| crystal | symmetry | method | formation enthalpy [eV/atom] |
|---|---|---|---|
| monoclinic BaSbO3 | C2/m | DFT-PBEsol | -2.16 |